Simulation summary

Na2S(010) (space group #62), 10.8-Å-thick slab by HSE06 -> ionisation energy 4.76 eV
pyrite PdSe2(110), 4.5-Å-thick slab by r2SCAN -> ionisation energy 5.26 eV
SnPb3TeSSe2, two-dimensional crystal by HSE06@PBE (remark: doubtful) -> ionisation energy 4.49 eV
beta-V2O5 (space group P21/m), sheet, 2 layers by optB88-vdW -> ionisation energy 8.89 eV
CsLaNF (space group R3m), (11-20) surface, 7.7 Å film by PBE0@PBE -> ionisation energy 2.97 eV
AlN(10-10), 13.5-Å-thick slab by revTPSS -> ionisation energy 5.62 eV [measured: AlN (P63mc): ionisation energy 9.5 eV (air-exposed epitaxial film, unchanged after sputter and anneal, synchrotron ARUPS)]
Sb4S3Se3 (space group P2/m), sheet, 1 layer by PBE+D3(BJ) -> ionisation energy 5.50 eV
GaAl2As3, (010) thin film, ≈12-Å-thick layer, film plane {110} in the underlying cubic frame, outermost As exchanged for P by PW91 -> ionisation energy 5.31 eV